Simulation summary

1. a-HfO2/a-Al2O3 stack, Al atom (bonded to 6 O at 1.84 to 1.99 Å; at the interface) in a stack: HSE06 (remark: one small model of the interface) IAO-derived net atomic charge q(Al) in the ground state 1.19 e
2. a single Mo adatom on Ru(0001) with W in a quarter of its top layer: PBEsol (remark: not checked against measurements; the added element's arrangement is assumed) adatom migration barrier for hopping in the most favourable direction 0.931 eV
3. dissociation of adsorbed MoO(CH3)Cl2 into adsorbed MoO(CH3)Cl and Cl on Mo(110): r2SCAN+rVV10//rev-vdW-DF2 (remark: the same calculation in rev-vdW-DF2 missed its lab check; a bond is so stretched that an adsorbate may be little more than its pieces) activation energy from the adsorbed reactant 0.20 eV
4. Ge-for-S substitution in a freestanding 1T-phase SnS2 monolayer: r2SCAN+rVV10 (remark: such values missed their lab check) double acceptor level (-/2-) above E_v 2.33 eV, double acceptor level (-/2-) below E_c -0.38 eV, (-1/-2) charge transition level relative to the vacuum level -4.78 eV
5. hydroxylated β-Ga2O3(010) (5.8 terminal and 5.8 bridging OH/nm²) after adsorption of 2.9 HCl/nm², in-plane supercell area: 1.37 nm2: r2SCAN+rVV10 (remark: from a provisional projection) mean ICOHP in the starting surface of the gallium–oxygen back bonds that remain intact, surface Ga subsequently bonded to 1 added Cl -5.05 eV, mean ICOHP of remaining gallium–oxygen back bonds after the modification at surface Ga attached to 1 added Cl -4.88 eV
6. amorphous InGaZnO_x (In/Ga/Zn molar ratio 2/2/1), Ga atom (bonded to 4 O; 3.75 Å from the defect) at interstitial H (charge +1; as a hydroxyl; nearest metals Ga at 2.2 Å, Ga at 2.5 Å, Ga at 2.7 Å, In at 2.8 Å and Ga at 3.3 Å): r2SCAN (remark: such values missed their lab check; a learned potential made the glass) NQCC C_Q for Ga-71 -13.2 MHz, EFG tensor asymmetry 0.18
7. the aqueous cleavage of the Si-O bond of Si(OH)3-OGa(OH)2(H2O) (a cluster model of a silicate of Ga) by water, 3 further explicit waters, in pure water, associative path: r2SCAN-D4/SMD//B3LYP-D4 (remark: this method missed its lab check; the change with temperature is unreliable; the metal has fewer neighbors than in many solids, so may react far more easily than its film; the metal may hold too few waters; forms with a further bridge, which can be much lower, were left out) log10(k_Eyring/s⁻¹) per bond at 80 °C in pure water 1.8, log10(k_Eyring/s⁻¹) per bond at 160 °C in pure water 3.9
8. 3C-SiC [F-43m], Se on C's site, in its lowest form at each charge: HSE06 (remark: not checked against measurements) formation energy change ΔE_form at the VBM for defect charge +2 and a -1.5% hydrostatic change in cell volume 291 meV, formation energy change ΔE_form at the VBM for defect charge +2 and a +1.5% hydrostatic change in cell volume -284 meV, ΔE_form (-2% biaxial strain, (001) plane, q = +2, E_F at VBM) 686 meV, ΔE_form (+2% biaxial strain, (001) plane, q = +2, E_F at VBM) -204 meV, formation energy change ΔE_form at the VBM for defect charge +2 (uniaxial stress ∥ [110], -1% strain) 274 meV, formation energy change ΔE_form at the VBM for defect charge +2 (uniaxial stress ∥ [110], +1% strain) -54 meV
9. a-TiO2 slab with 4.1 surface OH per nm², reaction O-H* + MoCl5 → O-MoCl4* + HCl at a full inhibitor layer of butylphosphonic acid (bound by BuPO3H2 + OH* → PC4H10O3* + H2O; 3.4 per nm²), 1.46 nm² periodic slab model: optB88-vdW//r2SCAN+rVV10 (remark: not checked against measurements; from a constrained structure, not a true saddle; one patch of a glass that a learned potential made) transition-state energy relative to the separated reactants 1.92 eV, activation energy E_a referenced to the adsorbed state 2.88 eV, transition-state energy difference between the inhibited and uninhibited surfaces (inhibited − uninhibited, each at its best site) 2.81 eV
10. antiparallel HfSe2 homobilayer with the stacking sequence AbC CbA, 4 GPa pressure applied perpendicular to the layers, first letter is the lowest site, anion sites in capitals: rev-vdW-DF2 (remark: not checked against measurements; sensitive to the choice of valence shells) energy (enthalpy) with respect to AbC AcB stacking 211.54 meV per unit cell, spacing of the atomic planes bounding the van der Waals gap 3.223 Å
11. the reaction CH3NCH2* → CH3NCH* + H* on Cu(111): harmonic transition-state theory on r2SCAN+rVV10//rev-vdW-DF2 (remark: the same calculation in rev-vdW-DF2 missed its lab check on barriers) log10 k_fwd (s⁻¹) at 200 °C 3.8, log10 k_fwd (s⁻¹) at 300 °C 5.4, log10 k_fwd (s⁻¹) at 400 °C 6.4, log10 of the reverse reaction rate per site in s⁻¹ at unit coverages and 300 °C 6.0, log10 of the reaction probability per gas-surface collision at 300 °C -3.0
12. gas-phase dissociative ionization e⁻ + BMe(NEtMe) → B(NEtMe)⁺ + CH3 + 2 e⁻: CCSD(T)//ωB97X-D3(BJ) (remark: not checked against measurements) thermochemical threshold at 0 K 10.96 eV
13. Ge(SiH3)(OH)2-H dissolved in H2O, prior to attack on the bond marked by the dash: ωB97M-V/SMD//B3LYP-D4 Wiberg bond index (WBI) for the Ge-H bond to the departing group 0.91, IAO partial charge of the central Ge 1.02 e, net atomic charge of the leaving H from IAO population analysis -0.11 e, E_HOMO -10.414 eV, E(LUMO) (may correspond to a diffuse state) 0.973 eV
14. the gas-phase dissociative ionization e⁻ + CHF2OCH3 → CH3OCHF⁺ + F + 2 e⁻, parent molecule: difluoromethyl methyl ether: PBE0-D3(BJ)//ωB97X-D3(BJ) thermochemical threshold at 0 K 12.09 eV
15. the reaction Al(N(CH3)2)2(Me-amd)* → Al(N(CH3)2)2* + Me-amd* on Al-terminated RuAl(100), Me-amd: N,N'-dimethylacetamidinate: rev-vdW-DF2 (remark: the saddle is mainly another motion than the bond's breaking) TS Al···N distance (bond cleavage) 3.02 Å, imaginary frequency of the transition state (magnitude, rigid slab) 43 cm^-1, Bader charge on the adsorbate in the transition state (net) -0.74 e, zero-point energy correction to the forward activation energy -0.06 eV
16. elementary step SiCl2CH3* + * → SiClCH3* + Cl* on NbSi2(10-12) with Si termination: r2SCAN+rVV10//rev-vdW-DF2 (remark: the same calculation in rev-vdW-DF2 missed its lab check) activation energy from the adsorbed reactant 0.30 eV